| compound | symmetry | method | average cobalt spin moment with its induced spin polarisation included [μB] |
|---|---|---|---|
| TiCoIrGa | F-43m | r²SCAN | 1.17 |